Calculated properties

[DD-PBE0 on HSE06 geometries] 4H-SiC in P63mc, Cl on C's site next to vanadium (V, which isn't a vacancy) on Si's site, 4H polytype, charge -1, spin 3/2, on the hexagonal site of C and the hexagonal site of Si, about Cs symmetry, nucleus: V with 3 C at 1.99 to 2.00 Å and 1 Cl at 2.34 Å, part of the defect and with the most spin (remark: transition-metal guests' couplings missed their lab check; the orbital term is left out, and may be large): A_iso(⁵¹V) = 49.5 MHz, vanadium-51 axial hyperfine parameter b (with A∥ = a + 2b) = 41.3 MHz